DFT results

Ba1 Mg1 Mo1 O6 Sr1 (F-43m) (gap: G0W0, wavelength: 248, period: 100, width: 30, height: 150) was studied in r²SCAN with the gap of G₀W₀@r²SCAN, with independent particles, where its film's refractive index n at 248 nm equals 2.89 and its film's extinction coefficient k at 248 nm equals 1.13.
Within MPB, on r²SCAN with the gap of HSE06, LiBeSb (F-43m) is found to have a least pitch of two waveguides at 1550 nm of 1048 nm.
Ca2 Na7 Pd1 (P4/mmm) was studied in r2SCAN, where its volume equals 34.4 Å³ per atom.
Within HSE06, Cu6 Lu1 O22 Ta7 (C2) (temperature: 300) is found to have a lattice thermal conductivity in its best direction at 300 K by the Boltzmann equation in HSE06 of 3.06 W/(m K), a mean lattice thermal conductivity with one isotope of each element at 300 K by the Boltzmann equation in HSE06 of 2.76 W/(m K), a share of the heat-carrying phonons' scattering that is by four-phonon collisions at 300 K by the Boltzmann equation in HSE06 of 10.9 %, a free path beyond which half of the heat is carried at 300 K by the Boltzmann equation in HSE06 of 10.8 nm, a lattice thermal conductivity along a at 300 K by the Boltzmann equation in HSE06 of 2.76 W/(m K) and a lattice thermal conductivity along b at 300 K by the Boltzmann equation in HSE06 of 3.06 W/(m K).
Ga2 Mg1 Se2 Te2 (C2) (wavelength: 430, thickness: 400, diameter: 20, bias: 0.8, gap: HSE06, bands: semilocal) was studied in a photodiode's simulation (drift-diffusion, with HSE06's gap and AMSET on r²SCAN's bands), where its photodiode bandwidth equals 36.11 GHz, its quantum efficiency at 430 nm equals 100 %, its bandwidth-efficiency product equals 35.99 GHz and its saturation current density equals 6130.4 A/cm².
Within r2SCAN, As1 Sn2 Te1 (R-3m) is found to have a shear modulus of 21 GPa and a Young's modulus of 55 GPa.
Within PBE0, CsErO2 (I-42d) (remark: 4f levels left out) is found to have a calculated least direct gap of 5.25 eV.
Within r2SCAN, the (100) Co8 La3 surface (Im-3m) is found to have a surface energy of 1.12 J/m².
Cd2 S1 Te1 (P-4m2) (carriers: both) was studied in HSE06 with spin-orbit coupling where it matters, averaged at 300 K, over all directions, where its mean hole mass in HSE06 equals 0.49 mₑ.
Within HSE06+D3, Al1 Ga1 Sb2 (R3m) is found to have a net moment of 0.00 μB per atom.
Within Boltzmann equation in the hybrid HSE06, with Al's mass set to 52, Al1 Ge1 O3 (P-31m) (temperature: 300, mass of: Al, mass: 52.0) is found to have a share of the lattice thermal conductivity that is tunnelling between modes at 300 K by the Boltzmann equation in HSE06, with one element's mass changed of 1.37 %, a share of the heat-carrying phonons' scattering that is by four-phonon collisions at 300 K by the Boltzmann equation in HSE06, with one element's mass changed of 1.8 %, a free path beyond which half of the heat is carried at 300 K by the Boltzmann equation in HSE06, with one element's mass changed of 227.3 nm, a lattice thermal conductivity along a at 300 K by the Boltzmann equation in HSE06, with one element's mass changed of 46.27 W/(m K), a lattice thermal conductivity along b at 300 K by the Boltzmann equation in HSE06, with one element's mass changed of 46.27 W/(m K) and a lattice thermal conductivity along c at 300 K by the Boltzmann equation in HSE06, with one element's mass changed of 29.21 W/(m K).
Within r2SCAN, Na4GaAlTa2O10 (Pmc21) is found to have a net moment of 0.00 μB per atom.